Calculated properties

| Crystal | Space group | Method | Remark | Result |
|---|---|---|---|---|
| orthorhombic phosphorus sesquisulfide | No. 62 | r2SCAN+D4 | with a line 95% as strong at 405 cm⁻¹ | position of the strongest IR band 424 1/cm |
| monoclinic Fe2MnCl8 | No. 12 | r2SCAN+U+rVV10 | - | position of the strongest IR band 174 1/cm; integrated intensity of the strongest infrared band 713 km/mol per formula unit; total integrated infrared absorption intensity per unit volume 10.20 km/mol per Å³; relative contribution of the strongest band to the total infrared intensity 28 %; maximum phonon frequency ω_max at the Gamma point (no NAC) 312 1/cm |
| rhombohedral VY3O6 | No. 148 | r²SCAN | with a line 95% as strong at 345 cm⁻¹ | position of the strongest IR band 429 1/cm |
| trigonal Ir2CaO6 | No. 162 | r²SCAN | with a line 81% as strong at 537 cm⁻¹ | position of the strongest IR band 584 1/cm |